formula  space group  system  method  remark  work function φ [eV]
SnSTe  P3m1  isolated sheet, 3-layer slab  PBE+D3(BJ)  doubtful  4.78
NiCuAl  Cm  (010)-oriented surface, d_slab = 6.8 Å  DFT-r2SCAN  -  4.41